- Sr15Cu8ScO24 (C2): r²SCAN+U average volume per atom 14.3 A^3/atom
- ZrGeTe4 (Cmc21), (041) face: r²SCAN+D4 E_surf 0.23 J m-2
- TiV2O4 (P-1), (11-2) face, on: cation: r²SCAN+U CO adsorption energy at a metal or metalloid cation site -1.06 eV, H2O adsorption energy at a metal or metalloid cation site -0.79 eV, ΔΔE_ads(CO − H2O) at a metal/metalloid ion site -0.27 eV
- Ni6AlGe (Fm-3m): DFT (r2SCAN) average volume per atom 11.0 A^3/atom
- KMgCl3 (Pnma): r²SCAN+rVV10 magnetic moment per atom 0.00 Bohr magnetons per atom
- Dy2FeC4 (Ibam): DFT (r2SCAN) (remark: 4f moments left out) highest magnetic moment on any atom 0.56 μ_B, net magnetization 0.00 T, Fermi-level spin polarization magnitude 0.00 %, energy change from FM to the most stable non-FM ordering -162 meV per magnetic atom
- HoCr4Al8 (I4/mmm): DFT (r2SCAN) average volume per atom 16.1 A^3/atom
- Bi4Te5S (Cm): the study of doping limits (r²SCAN+rVV10, against HSE06's band edges) depth of the n-type pinning level below the bottom of the conduction band 0.04 eV, E_pin(p-type) − E_VBM -0.07 eV